Calculations on C6H7N2NaO6 [P-1] with r2SCAN+SOC yield a r²SCAN energy gap with spin-orbit interaction of 3.11 eV. With HSE06 hybrid DFT, we obtain for TiO₂ [Pnma] a calculated E_g^dir of 3.80 eV and a calculated SOC-corrected band gap of 3.80 eV. Measurements on TiO2 (TiO2(B)) find a band gap of 3.0 eV (n-type). Measurements on TiO2 (anatase, I41/amd) find a smallest direct gap of 3.5 eV. Calculations on NiPS₄ [P-1] with r2SCAN+rVV10 yield a stiffness matrix element C24 of 27.5 GPa, a stiffness matrix element C25 of -11.5 GPa, a stiffness matrix element C26 of -14.3 GPa, a stiffness matrix element C34 of 25.7 GPa, a stiffness matrix element C35 of -10.5 GPa and a stiffness matrix element C36 of -11.6 GPa. Calculations on Zr2Pd4Au3 [C2/m] with r2SCAN meta-GGA yield a Zr 4d orbital occupancy per atom of 2.9, a mean energy of the filled zirconium 4d states measured from the Fermi level of -2.96 eV, a Pd 4d orbital occupancy per atom of 9.3, a mean energy of the filled palladium 4d states measured from the Fermi level of -3.04 eV, an Au 5d orbital occupancy per atom of 9.6 and a mean energy of the filled gold 5d states measured from the Fermi level of -4.95 eV. Calculations on Ca₂Pd₃InGe₄ [P-4m2] with r2SCAN meta-GGA yield a volume per atom of 19.7 Å^3/atom. With r2SCAN meta-GGA, we obtain for CaMn₂AsN [Cmcm] a stiffness matrix element C44 of 73.3 GPa, a stiffness matrix element C55 of 55.5 GPa and a stiffness matrix element C66 of 40.7 GPa. Calculations on C₃H₁₆As₂N₂O₈ [C2/c] with r2SCAN+rVV10 yield an average atomic basin volume of carbon from Bader analysis of 8.1 Å^3, an average atomic basin volume of hydrogen from Bader analysis of 3.5 Å^3, an average atomic basin volume of arsenic from Bader analysis of 8.0 Å^3, an average atomic basin volume of oxygen from Bader analysis of 16.7 Å^3 and an average atomic basin volume of nitrogen from Bader analysis of 12.8 Å^3. With r2SCAN shifted to the HSE06 gap, we obtain for NpMoO₄(OH)₂ [P-1] a n(589 nm) at 33° from the b axis of 2.34, a n (λ = 589 nm, E at 11° to a) of 3.53 and a principal refractive index at 589 nm (axis inclined 52° to c) of 3.85. Calculations on SmPtSn [Pnma] with r2SCAN meta-GGA yield an elastic shear modulus of 46.3 GPa, an elastic modulus (E) of 122 GPa, a Poisson ratio (ν) of 0.32, a theoretical density of 11.4 g cm⁻³, a bulk modulus B of 112 GPa and a universal elastic anisotropy index of 0.30. Calculations on rhombohedral LaCrO₃ with r2SCAN+U yield an EFG tensor eigenvalue V_zz for La of 8.42 ×10²¹ V/m², a η of the EFG at La of 0.00, a La quadrupolar coupling magnitude of 41.9 MHz, a highest ν_NQR(La) of 8.99 MHz, an EFG tensor eigenvalue V_zz for Cr of 0.38 ×10²¹ V/m² and a η of the EFG at Cr of 0.00. With r2SCAN meta-GGA, we obtain for Y₃Ir₂Ga₇ [Cmmm] a reflectance at a wavelength of 450 nm of 50 %, a reflectance at a wavelength of 550 nm of 59 %, a reflectance at a wavelength of 633 nm of 59 % and a reflectance at a wavelength of 650 nm of 59 %. Calculations on Co4PtAl5 [P4/mmm] with r2SCAN meta-GGA yield a paramagnetic Curie temperature θ_p of 100 K. With r2SCAN meta-GGA, we obtain for Sr₃Al₂TaO₉ [P-3m1] a maximum spin moment within an atomic sphere of 0.23 Bohr magnetons. With r2SCAN+rVV10 shifted to the HSE06 gap, we obtain for C2H7GdO8S [P-1] a principal refractive index at 589 nm (axis inclined 36° to c) of 1.60, a n (λ = 589 nm, E at 43° to a) of 1.66 and a n(589 nm) at 12° from the b axis of 1.66. Calculations on WFeCo₂ [P4/mmm] with r2SCAN meta-GGA yield a stiffness matrix element C11 of 324 GPa, a stiffness matrix element C12 of 248 GPa, a stiffness matrix element C13 of 194 GPa, a stiffness matrix element C33 of 451 GPa, a stiffness matrix element C44 of 183 GPa and a stiffness matrix element C66 of 210 GPa. Calculations on Pb₂V₅O₁₂ [P2/c] with HSE06 hybrid DFT yield a largest magnitude of the magnetisation integrated over one V-centred atomic sphere of 0.71 Bohr magnetons.